Calculated properties

| formula | symmetry | functional | N(E) within ~0.2 eV of EF [states/eV per atom] | average Fermi velocity [10⁵ m/s] |
|---|---|---|---|---|
| SeZr2 | P-3m1 | r2SCAN meta-GGA | 0.323 | 2.992 |